When (tert-butyl)(dimethylamino)dimethylsilane adsorbed on amorphous Al2O3 surface with an OH density of 7.2 nm⁻² (slab cell with a surface area of 1.11 nm²) is calculated with rev-vdW-DF2//r2SCAN+rVV10 (remark: not checked against measurements; one patch of a glass that a learned potential made; the slab has a lower form), the adsorption energy for molecular (undissociated) adsorption, negative if favourable is -0.99 eV.